Simulation summary

ωB97M-V/SMD//B3LYP-D4 with no outer waters gives the [Ru(CH<sub>2</sub>N<sub>5</sub>)(OH)(H<sub>2</sub>O)<sub>4</sub>] species in an aqueous medium (octahedral, singlet, ligand bound by 1 ring N; ligand, in any protonation state: 5-aminotetrazolate) an IAO charge on Ru of 0.85 e, an intrinsic atomic orbital charge on the 5-aminotetrazolate ligand of -0.67 e, an average net charge per water ligand from IAO population analysis of 0.13 e, an intrinsic atomic orbital (IAO) charge of the hydroxo ligand of -0.69 e and an IAO charge on the most positive H of 0.430 e.